Formula	Symmetry	Case	Method	Result
Ba2ScZrO6	C2/m	on the lattice of Ba2YZrO6	PBEsol+SOC	D(E) averaged from about 0.2 eV below to about 0.2 eV above EF 0.708 states/eV per atom
GaMg	P6̄m2	-	WC	D(E) averaged from about 0.2 eV below to about 0.2 eV above EF 0.371 states/eV per atom; mean carrier speed at the Fermi energy 12.28 10⁵ m/s; isotropically averaged Drude plasma energy 9.464 eV; Drude plasma frequency for light polarized in the basal plane 9.783 eV; ħω_p,c 8.789 eV; direction-averaged resistivity scaling figure of merit (ρ0λ) 7.575 10⁻¹⁶ Ω m²
ordered Lu₃Al₀.₅Ga₀.₅N	Fm3̄m	on the lattice of Sc6AlGaN2	r²SCAN	D(E) averaged from about 0.2 eV below to about 0.2 eV above EF 0.302 states/eV per atom
NiRuNb₂	P4/mmm	-	HSE	D(E) averaged from about 0.2 eV below to about 0.2 eV above EF 0.720 states/eV per atom; mean carrier speed at the Fermi energy 5.901 10⁵ m/s; GH 55.87 GPa; Hill Young's modulus EH 155.1 GPa; C11 259.6 GPa; C12 200.9 GPa